| formula | symmetry | system | theory | N(E) within ~0.2 eV of E<sub>F</sub> [states/eV per atom] |
|---|---|---|---|---|
| C16 Zr<sub>2</sub>Ni | - | uniaxial strain ∥ [110]: +0.75% | LAK | 0.879 |
| HfNb<sub>2</sub>VC<sub>4</sub> | I4/mmm | - | DFT-r2SCAN | 0.376 |
| YCuP | P-62m | on the lattice of YRuP | vdW-DF-cx | 0.825 |
| Pt<sub>2</sub>PdCu<sub>3</sub> | P4/mmm | - | PBEsol+SOC | 0.957 |